At the PBEsol on r2SCAN geometries level, Mn diffusion via vacancies in TiSi$_{2}$ in Cmcm (on the Ti site, paired with a V_Ti, axes a < c < b) (remark: the same calculation in r2SCAN missed its lab check; an upper bound) shows an extrinsic diffusion activation energy (fixed vacancy concentration) of 4.52 eV.